{"compound": "non-crystalline In-Zn oxide of metal composition In:Zn = 5:1", "system": "O atom (bonded to 4 In at 2.10 to 2.39 Å), pristine, quenched model 6", "method": "DFT-r2SCAN", "remark": "such values missed their lab check; a learned potential made the glass", "quadrupole coupling C_Q of ¹⁷O [MHz]": -4.27, "field-gradient asymmetry η": 0.26}
{"compound": "hydroxyl-covered monoclinic HfO2(-111) with OH densities of 2.3 nm⁻² (terminal) and 2.3 nm⁻² (bridging)", "system": "surface Hf atom (bonded to 6 O, and to N of the adsorbate; 1.8 Å below the adsorbate-free surface's top heavy atom) beside intact adsorbed SiH3(NEt2), θ = 0.76 nm⁻²", "method": "PBEsol ΔSCF on r2SCAN+rVV10 geometries", "remark": "its lab check passed, but had no case like this; its calibration, in a metal, may not carry over; less sure for a transition metal in a compound", "core-level Hf 4f7/2 binding energy (from the vacuum level of the adsorbate-free surface, calibrated to one measured line) [eV]": 21.06}